Calculations on trigonal VSnCaF6 (space group #163) with r2SCAN+U yield a Curie transition temperature of 1.2 K, a mean-field transition temperature T_MF of 1.4 K, a Weiss constant θ of 1.4 K, an energy span of the magnon dispersion of 0.38 meV, a spin-wave stiffness of 2.0 meV Å² and an exchange stiffness coefficient of 0.02 pJ/m.